Computed values

HSE06 ΔSCF run on nitrided SiO₂/4H-SiC (polar faces), C atom (bonded to 1 O at 1.43 Å and 3 Si at 1.88 to 1.95 Å; bonded to the added O; 0.7 Å into the 4H-SiC from the interface at the C face (000-1) of 4H-SiC) at interstitial O (charge -2; 0.6 Å into the amorphous SiO2 from the interface at the C face (000-1) of 4H-SiC) in a stack (remark: atoms' shifts narrowly missed their lab check; one small model of the interface; a lower structure may be missing) finished: C 1s chemical shift relative to the same atom in the absence of the defect = -1.75 eV
TASK run on Ga_Hf point defect close to the interface of amorphous HfO₂ on amorphous InGaZn₄O₇, 3.8 Å deep in the a-HfO₂ layer measured from interface 1, bonded to 7 O (remark: one site in one model; shallow levels aren't counted; includes a wider rearrangement of the stack; its depth differs with its charge) finished: stable charge state at the VBM of amorphous InGaZn₄O₇ = 1 e, stable charge state with the Fermi level at the conduction band minimum of a-InGaZn₄O₇ = -1 e